crystal, system, functional, remark, result
the aqueous cleavage of the Si-N bond of Si(OH)3-NHSiH3 (a cluster model of silicon nitride) by acid hydrolysis with H3O⁺, "1 further explicit water, etchant at 1 mol/L, associative path", PBE0-D3(BJ)/SMD//B3LYP-D4, this method missed its lab check; with so few waters the barrier may be far off; ωB97M-V's Si-N barriers are far below those from measured etch rates, activation free energy at 25 °C (largest rise from the reactants or any earlier minimum) 25.0 kJ/mol; log10 of the pseudo-first-order Eyring rate constant per bond in s⁻¹ at 25 °C and 1 mol/L etchant 8.4
"rupture of the Si–N linkage of Si(NH2)3-N(SiH3)2, a molecular model of silicon nitride, by HF together with H3PO4 in aqueous medium", "explicit solvation by 3 extra waters, 1 molar etchant in preassociated form, associative channel", r²SCAN-D4/SMD//B3LYP-D4, "this method missed its lab check; probably overstates the barrier, as another protonated group would leave first; rough, as its top isn't a saddle; ωB97M-V's Si-N barriers are far below those from measured etch rates", activation free energy at 25 °C (largest rise from the reactants or any earlier minimum) 113.5 kJ/mol; log10 of the pseudo-first-order Eyring rate constant per bond in s⁻¹ at 25 °C and 1 mol/L preassociated etchant -7.1
"the aqueous oxidation of the Si-Si bond of Si(OH)F-Si on an edge of a ten-atom cage cut from silicon and capped with H, as on a (100) face (a cluster model of silicon) by peracetic acid with HF", "3 further explicit waters, etchant at 1 mol/L, its parts already together, multistep oxidation", r²SCAN-D4/SMD//B3LYP-D4, this method missed its lab check, activation free energy at 25 °C (largest rise from the reactants or any earlier minimum) 36.6 kJ/mol; log10 of the pseudo-first-order Eyring rate constant per bond in s⁻¹ at 25 °C and 1 mol/L preassociated etchant 6.4
the aqueous oxidation of the Si-Si bond of SiH2(OH)-SiH3 (a cluster model of silicon) by H2O2 with HCl, "3 further explicit waters, etchant at 1 mol/L, its parts already together, multistep oxidation", PBE0-D3(BJ)/SMD//B3LYP-D4, this method missed its lab check, activation free energy at 25 °C (largest rise from the reactants or any earlier minimum) 81.9 kJ/mol; log10 of the pseudo-first-order Eyring rate constant per bond in s⁻¹ at 25 °C and 1 mol/L preassociated etchant -1.6
"the aqueous cleavage of the Ga-O bond of Ga(OH)2(H2O)-OSn(OH)3 (a cluster model of an oxide of In, Ga, Zn or Sn, such as IGZO or ITO) by acid hydrolysis with H3O⁺", "3 further explicit waters, etchant at 1 mol/L, hydrolysis", ωB97M-V/C-PCM//B3LYP-D4, "this method missed its lab check; a structure keeps a stray imaginary mode; the metal has fewer neighbors than in many solids, so may react far more easily than its film; the metal may hold too few waters; ωB97M-V's barriers on metals are below measured ones; forms with a further bridge, which can be much lower, were left out", activation free energy at 25 °C (largest rise from the reactants or any earlier minimum) 47.2 kJ/mol; log10 of the pseudo-first-order Eyring rate constant per bond in s⁻¹ at 25 °C and 1 mol/L etchant 4.5
aqueous cleavage of the Ge-O bond of GeH(GeH3)2-OH (a cluster model of germanium) by water, "3 additional explicit water molecules, pure water, associative mechanism", ωB97M-V/SMD//B3LYP-D4, this method missed its lab check, activation free energy at 25 °C (largest rise from the reactants or any earlier minimum) 101.5 kJ/mol; log10 of the reaction rate per bond in 1/s from the Eyring equation for pure water at 25 °C -5.0
"aqueous SiF3-N(CH3)2 + H3PO4 reaction (Si–N cleavage, SiCN cluster model)", "with 3 extra explicit water molecules and 1 M etchant, via an associative route other than the lowest route identified", r²SCAN-D4/SMD//B3LYP-D4, this method missed its lab check; ωB97M-V's Si-N barriers are far below those from measured etch rates, activation free energy at 25 °C (largest rise from the reactants or any earlier minimum) 74.1 kJ/mol
Si–O bond cleavage in Si(OSiH3)(OH)F-OSiH3 (SiO2 cluster model) by HF with HCl in aqueous solution, "explicit solvation by 3 extra waters, 1 molar etchant in preassociated form, associative channel", ωB97M-V/SMD//B3LYP-D4, this method missed its lab check, activation free energy at 25 °C (largest rise from the reactants or any earlier minimum) 46.9 kJ/mol; log10 of the pseudo-first-order Eyring rate constant per bond in s⁻¹ at 25 °C and 1 mol/L preassociated etchant 4.6
"aqueous cleavage of the Si-O bond of Si-OH at a corner of the cage Si4O6, whose other corners bear H (a cluster model of SiO2) by water", "3 additional explicit water molecules, pure water, associative mechanism", ωB97M-V/SMD//B3LYP-D4, this method missed its lab check, activation free energy at 25 °C (largest rise from the reactants or any earlier minimum) 49.2 kJ/mol; log10 of the reaction rate per bond in 1/s from the Eyring equation for pure water at 25 °C 4.2
hydrolysis of the Si–N bond in the silicon nitride cluster model Si(NH2)3-NH2 by water in aqueous solution, "1 further explicit water, in pure water, an alternative to the lowest path found, associative path", ωB97M-V/C-PCM//B3LYP-D4, this method missed its lab check; ωB97M-V's Si-N barriers are far below those from measured etch rates, activation free energy at 25 °C (largest rise from the reactants or any earlier minimum) 100.1 kJ/mol
HF2⁻-mediated Ge–O bond cleavage in the GeF3-OSi(OH)3 cluster model of germanium silicate in aqueous solution, "with 3 extra explicit water molecules and 1 M etchant, via an associative route other than the lowest route identified", r²SCAN-D4/SMD//B3LYP-D4, "this method missed its lab check; rough, as a constrained structure stands in for a saddle", activation free energy at 25 °C (largest rise from the reactants or any earlier minimum) 42.8 kJ/mol
"aqueous Y(OH)2(H2O)-OY(OH)2(H2O) + H3PO4 reaction (Y–O cleavage, Y2O3 cluster model)", "1 M etchant, 3 more waters treated explicitly, bond from the metal to the incoming group forms first", ωB97M-V/C-PCM//B3LYP-D4, "this method missed its lab check; the metal has fewer neighbors than in many solids, so may react far more easily than its film; the metal may hold too few waters; ωB97M-V's barriers on metals are below measured ones; forms with a further bridge, which can be much lower, were left out", "overall free-energy barrier ΔG‡ (25 °C, largest climb from the reactants or any earlier minimum, even an off-pathway one) 67.4 kJ/mol; log10 of the pseudo-first-order Eyring rate constant per bond in s⁻¹ at 25 °C and 1 mol/L etchant 1.0"
Si–H oxidation in SiH(SiH3)2–H (Si cluster model) by H2O2(aq), "6 extra explicit H2O, [etchant] = 1 M, one-step oxidation, not the lowest path found", ωB97M-V/C-PCM//B3LYP-D4, this method missed its lab check, activation free energy at 25 °C (largest rise from the reactants or any earlier minimum) 150.3 kJ/mol
H2PO4⁻ pathway for Si–O cleavage of the SiO_xN_y model cluster Si(NH2)(OH)2-OSiH3 in water, "with 3 extra explicit water molecules and 1 M etchant, via an associative route other than the lowest route identified", PBE0-D3(BJ)/SMD//B3LYP-D4, this method missed its lab check, activation free energy at 25 °C (largest rise from the reactants or any earlier minimum) 78.5 kJ/mol
the aqueous oxidation of the Ge-Si bond of Ge(OH)F2-SiH3 (a cluster model of SiGe) by HO2⁻, "3 further explicit waters, etchant at 1 mol/L, multistep oxidation", PBE0-D3(BJ)/SMD//B3LYP-D4, this method missed its lab check; ωB97M-V's barriers for Ge and SiGe are far above those from measured etch rates, "overall free-energy barrier ΔG‡ (25 °C, largest climb from the reactants or any earlier minimum, even an off-pathway one) 68.7 kJ/mol; log10 of the pseudo-first-order Eyring rate constant per bond in s⁻¹ at 25 °C and 1 mol/L etchant 0.8"
the aqueous cleavage of the Si-C bond of Si(OSiH3)2(OH)-CH3 (a cluster model of a low-k organosilicate) by OH⁻ with N(CH3)4⁺, "3 further explicit waters, etchant at 1 mol/L, its parts already together, associative path", r²SCAN-D4/SMD//B3LYP-D4, "this method missed its lab check; B3LYP-D4 and ωB97M-V disagree, so the saddle may be misplaced", activation free energy at 25 °C (largest rise from the reactants or any earlier minimum) 141.4 kJ/mol; log10 of the pseudo-first-order Eyring rate constant per bond in s⁻¹ at 25 °C and 1 mol/L preassociated etchant -12.0